Simulation summary

With GGA-PBE, we obtain for CaH2 (Fm-3m) a formation energy from the elements of -0.54 eV per atom. Experimentally, CaH2 (orthorhombic, C29 type, Pnma) has a formation enthalpy of -0.652 eV/atom.
Calculations on monoclinic Sr4Sn3VO12 (P2_1) with r2SCANh yield a crystallographic density D_x of 6.17 g/cm³.
Calculations on monoclinic ScWO4 (C2/m) with DD-r2SCANH with spin-orbit coupling yield a calculated E_g of 2.30 eV.
With HSE, we obtain for orthorhombic AgAlTe2 (silver aluminum telluride) (Pna2_1) a calculated E_g of 2.17 eV. Measurements on AgAlTe2 (chalcopyrite, I-42d) find a band gap of 2.2 eV.